DFT results

Ag3Sn (P63/mmc), neutral Sn-on-Ag antisite, 24-atom cell | r2SCAN meta-GGA | mean density of states in a window of roughly ±0.4 eV centred on EF: 0.262 states/eV per atom